We ran r2SCAN with HSE06 band edges on Nd on Mo's site in RbNdMo2O8 [Pbcn] and found that its emission width at 300 K (hole capture at charge -1) is 0.79 eV.